Computed values

Compound, Symmetry, System, Method, Binding energy (positive if bound) for (Nb_Hf-Si_Hf)²⁺ from Nb_Hf⁺ + Si_Hf⁺ [eV], Binding energy (positive if bound) for (Nb_Hf-Si_Hf)⁺ from Nb_Hf⁺ + Si_Hf⁰ [eV], Binding energy (positive if bound) for (Nb_Hf-Si_Hf)⁰ from Nb_Hf⁰ + Si_Hf⁰ [eV], Binding energy (positive if bound) for (Nb_Hf-Si_Hf)⁻ from Nb_Hf⁻ + Si_Hf⁰ [eV], Binding energy (positive if bound) for (Nb_Hf-Si_Hf)²⁻ from Nb_Hf⁻ + Si_Hf⁻ [eV]
monoclinic HfO2, P21/c, Nb on Hf's site next to Si on Hf's site, HSE06, 0.15, 0.38, 0.06, 0.18, 0.00